Computed values

PBE predicts that Hf substituting for Zr in Zr2CN (R-3m) (1 in 14) has an average DOS within approximately ±0.4 eV of the Fermi level of 0.244 states/eV per atom.
LDA predicts that a substitutional arsenic impurity at the antimony site in InCuCoSb (Pmn2_1) (As doping level: 25%) has an average DOS within approximately ±0.4 eV of the Fermi level of 0.636 states/eV per atom.
PBE+D3(BJ) predicts that Bi substituting for Sn (site 2 of 2) in GeSi2C2Sn (P3m1) (16.7% Bi) has an average DOS within approximately ±0.4 eV of the Fermi level of 0.128 states/eV per atom.
r2SCAN gives Ni2Co3Si10 (R-3m) an average DOS within approximately ±0.4 eV of the Fermi level of 0.211 states/eV per atom.
PBEsol gives a substitutional palladium impurity at the iridium site in IrNbTa2 (Fm-3m) (Pd doping level: 25%) an average DOS within approximately ±0.4 eV of the Fermi level of 0.646 states/eV per atom.
r²SCAN+rVV10 gives Ir2TaZrSi2 (Pmn2_1) an average DOS within approximately ±0.4 eV of the Fermi level of 0.445 states/eV per atom.
PBE gives Co3Ti3Si2Ge (P-6) an average DOS within approximately ±0.4 eV of the Fermi level of 0.770 states/eV per atom, an electron spin polarization in an energy window around EF of 2.68 %, a maximum atom-resolved spin moment of 0.139 μB and a mixing energy relative to TiCoGe and TiCoSi in the P31m structure of -7.138 meV/atom.
PBEsol+D3 predicts that a neutral indium antisite on the antimony site in In2SbBi (P4mm) (simulation box of 32 atoms) has an average DOS within approximately ±0.4 eV of the Fermi level of 0.364 states/eV per atom.
PBEsol predicts that MoSiC2 (P-4m2) has an average DOS within approximately ±0.4 eV of the Fermi level of 0.651 states/eV per atom.
r2SCAN predicts that the neutral silicon self-interstitial in NiCo4Si10 (C2/m) (simulation box of 45 atoms) has an average DOS within approximately ±0.4 eV of the Fermi level of 0.204 states/eV per atom.
PBE gives a substitutional oxygen impurity at the nitrogen site (site 2 of 2) in Hf5C2N3 (C2/m) (1/9 substitution) an average DOS within approximately ±0.4 eV of the Fermi level of 0.244 states/eV per atom.
LDA predicts that WTiO4 (P-421m) has an average DOS within approximately ±0.4 eV of the Fermi level of 0.508 states/eV per atom.